First-principles data

[LAK] GaAl3N3As (space group P3m1, trigonal), -1.6% biaxial strain in the (0001) plane: density of states within about 0.2 eV of the Fermi level = 0.129 states/eV per atom
[WC] Sc4PAsBiSb (space group P2/m) (remark: doubtful: it includes the strain energy of another functional's geometry): formation energy = -1.16 eV per atom
[PET-OMat-S (machine-learned potential)] half-Heusler ZrNiGe (space group F-43m), -1.5% biaxial strain in the (001) plane: lowest optical phonon at the zone centre (negative if imaginary) = 205.0 cm⁻¹, mean lattice thermal conductivity at 300 K = 19.28 W/(m K), lattice thermal conductivity across the c axis at 300 K = 19.51 W/(m K), lattice thermal conductivity along the c axis at 300 K = 18.81 W/(m K), mean lattice thermal conductivity at 300 K with a single isotope of each element = 22.25 W/(m K)
[r2SCAN meta-GGA] MgPd3Au2 (space group P-3m1), on the lattice of MgPd3Cu2: mean distance to the nearest neighbour = 2.595 Å, mean distance from the Au site to its 8 nearest neighbours = 2.627 Å
[r2SCAN+D3(BJ)] Sb2Se2Te (space group R-3m, rhombohedral), -3% uniaxial strain along [11-20]: lowest optical phonon at the zone centre (negative if imaginary) = 42.43 cm⁻¹
[r2SCAN meta-GGA] ordered Rb0.8K0.2H (space group R-3m, rhombohedral): calculated band gap = 3.39 eV
[r2SCAN meta-GGA] MoB4 (space group P63/mmc, hexagonal): calculated band gap = 0.00 eV
[r2SCAN-L] chalcopyrite ZnGeSb2 (space group I-42d), -1.5% biaxial strain in the (001) plane (remark: doubtful: the gap is so narrow that the bands may be crossed or inverted): calculated band gap = 0.09 eV